First-principles data

CaSn2O3 (Pnma)
functional: r²SCAN+rVV10
rigidity modulus: 19.2 GPa
E-modulus: 48.2 GPa
Poisson ratio (ν): 0.25
D_calc: 5.03 g/cm3
bulk modulus B: 28.7 GPa
universal anisotropy index A^U: 3.1

Cd4TeS3 (R3m)
functional: GW (G0W0 from HSE06)
calculated band gap E_g: 1.17 eV